First-principles data

With GFN1-xTB (tight binding), we obtain for nitrogen incorporated on the selenium sublattice (6-fold site) in Se₄Ti₃ (P6₃/m, no. 176) (6.25% N-doped) an average DOS within approximately ±0.4 eV of the Fermi level of 2.613 states/eV per atom. With GGA-PBEsol, we obtain for a neutral vacant zinc site in AuLa₈Zn₂ (P1̄, no. 2) (supercell size: 33 atoms) an average DOS within approximately ±0.4 eV of the Fermi level of 1.229 states/eV per atom. Calculations on Ba4PdAu (C2/c) with r2SCAN+rVV10 yield an average DOS within approximately ±0.4 eV of the Fermi level of 0.780 states/eV per atom. Calculations on S₇Se₃Sn₄Ta (P3m1, no. 156) with LDA yield an average DOS within approximately ±0.4 eV of the Fermi level of 0.186 states/eV per atom. With SOGGA, we obtain for Ti substituting for Zr (site 4 of 4) in Zr5Te6 (P-3m1) (1 in 15) an average DOS within approximately ±0.4 eV of the Fermi level of 0.590 states/eV per atom. Calculations on A15 Cr₃Ge with SCAN+rVV10 yield an average DOS within approximately ±0.4 eV of the Fermi level of 0.724 states/eV per atom. With r²SCAN, we obtain for a neutral calcium-on-strontium antisite in CaGa₂Ge₂Sr₂ (Immm, no. 71) (supercell size: 35 atoms) an average DOS within approximately ±0.4 eV of the Fermi level of 0.272 states/eV per atom. Calculations on As₃P₂SbSc₆ (C2/m, no. 12) with GGA-PBEsol yield an average DOS within approximately ±0.4 eV of the Fermi level of 0.169 states/eV per atom, a GH of 54.54 GPa, a VRH Young's modulus of 136.5 GPa, a Poisson's ratio (Voigt–Reuss–Hill average) of 0.251, a speed of sound (longitudinal, polycrystalline) of 5.910 km/s and an isotropic aggregate VS of 3.406 km/s.